formula  space group  system  theory  remark  result  experiment
MoSSe  P-3m1, no. 164  -  DFT-PBEsol  doubtful: it includes the strain energy of another functional's geometry  energy relative to the P3m1 order 2.684 meV/atom  -
Al3AsSb2  P3m1, no. 156  -  PBEsol+D3  -  shear modulus (Hill average) 31.38 GPa; Young's modulus (Hill average) 80.34 GPa; elastic constant C11 107.5 GPa; elastic constant C12 38.96 GPa; elastic constant C13 34.09 GPa  -
Au3Bi3In2Sn  P3m1, no. 156  +1% biaxial strain in the (0001) plane  DFT-PBE  -  lattice constant a 4.874 Å; lattice constant c 12.10 Å; density 10.45 g/cm³; mean distance to the nearest neighbour 2.937 Å; shortest distance from Au to its first shell of neighbours 2.823 Å; longest distance from Au to its first shell of neighbours 3.207 Å  -
Al3SbAs2  P3m1  -  PET-OMAD-S (machine-learned potential)  -  formation energy -0.30 eV/atom  -
ReTa  Cmmm, no. 65  +1% uniaxial strain along [010]  DFT (LDA)  -  lattice constant a 3.135 Å; lattice constant b 4.554 Å; lattice constant c 4.389 Å; density 19.46 g/cm³; mean distance to the nearest neighbour 2.697 Å; shortest distance from Ta to its first shell of neighbours 2.697 Å  -
ordered YSc0.5Ga0.5N2  P2/m, no. 10  -  DFT-PBEsol  -  mean distance from the Ga site to its 6 nearest neighbours 2.271 Å  -
BaMnAu2  P4/mmm  -  DFT-PBE  -  density of states within about 0.2 eV of the Fermi level 0.659 states/eV per atom; mean Fermi velocity 4.830 10⁵ m/s; spin polarisation near the Fermi level -42.97 %; largest spin moment on one atom 3.872 μB  -
Ga2TeSe  P3m1  at 8 GPa  MACE-MPA-0+D3(BJ) (machine-learned potential)  -  volume 22.8 Å³/atom  -
NbS2  -  2D form, +3% biaxial strain in its plane  DFT-PBEsol  -  lowest optical phonon at the zone centre (negative if imaginary) 200.0 cm⁻¹  -
CdGeN2  R3m, no. 160  on the lattice of CdSiN2  DFT-PBEsol  -  mean distance to the nearest neighbour 1.875 Å  -
MoN2Zr  P63/mmc, no. 194  -  DFT-r2SCAN  -  density 8.110 g/cm³; mean distance to the nearest neighbour 2.195 Å; lattice constant a 2.922 Å; lattice constant c 11.92 Å; mean distance from the Zr site to its 6 nearest neighbours 2.375 Å  -
Al3La2O9Y  P4/mmm, no. 123  +1.5% biaxial strain in the (001) plane, other dimensions held  MACE-MPA-0 (machine-learned potential)  -  energy relative to the unstrained cell 6.773 meV/atom; mean in-plane stress, positive in tension 6.443 GPa  -
CoNi3Si8  Cmmm, no. 65  +1% biaxial strain in the (001) plane  DFT-PBEsol  -  volume 13.0 Å³/atom  -
ordered NbAs0.25P0.75  Cc, no. 9  Cc order with 38% unlike pairs  DFT-PBEsol  -  energy relative to the C2 order -5.284 meV/atom  -
Ag2WO4  Fd-3m  -  DFT-PBEsol  -  bulk modulus 87 GPa  -
HfZr2GeO8  Amm2  -  DFT-r2SCAN  -  formation energy -3.12 eV/atom  -
AsBiCaMn  I4/mmm, no. 139  +1.5% biaxial strain in the (001) plane  MACE-MPA-0 (machine-learned potential)  -  energy relative to the unstrained cell 2.987 meV/atom; mean in-plane stress, positive in tension 1.237 GPa  -
ordered Sb2Se1.5Te1.5  -  2D form, +1.5% biaxial strain in its plane  DFT-PBE  -  electron affinity 5.00 eV  -
Gd2MnAlO6  R-3  -  DFT-PBE  -  formation energy -2.88 eV/atom  -
8H-SiC  P63mc  +0.8% biaxial strain in the (10-10) plane  DFT-PBEsol  -  lattice constant c 20.30 Å; density 3.180 g/cm³; mean distance to the nearest neighbour 1.888 Å; shortest distance from C to its first shell of neighbours 1.887 Å; longest distance from C to its first shell of neighbours 1.905 Å; strain normal to the (10-10) plane -0.276 %  unstrained SiC (4H, P63mc): density 3.21 g/cm³; unstrained SiC (8H, P63mc): a = 3.079, c = 20.147 Å
HfMo2Si2  I4/mmm, no. 139  on the lattice of HfNi2Si2  DFT-PBE  -  density of states within about 0.2 eV of the Fermi level 0.801 states/eV per atom; Drude plasma energy (mean over directions) 5.832 eV; Drude plasma energy (in the basal plane) 5.982 eV; Drude plasma energy (along c) 5.519 eV; resistivity times mean free path, ρλ (mean over directions) 7.372 10⁻¹⁶ Ω m²; resistivity times mean free path, ρλ (in the basal plane) 6.622 10⁻¹⁶ Ω m²  -
Ba2Hf3O9Sr  P4/mmm, no. 123  -  DFT-r2SCAN  doubtful: it includes the strain energy of another functional's geometry  formation energy -3.72 eV/atom  -
A-site-ordered perovskite CaCu3O12Ru4  -  -  vdW-DF-C09  -  density of states within about 0.4 eV of the Fermi level 0.771 states/eV per atom; largest spin moment on one atom 0.000 μB  -
NbO8TiV2  Pm, no. 6  -3% uniaxial strain along [001]  DFT (LDA)  -  magnetic moment 0.21 μB/atom  -